Calculated properties

AlLa4Lu2O12Sc in Cm, No. 8
functional: SevenNet-l3i5+D3(BJ) (machine-learned potential)
remark: doubtful: the cell and its end members may not have kept one structure
mixing enthalpy with respect to Pm La2ScLuO6 and Pm La2AlLuO6: 4.531 meV/atom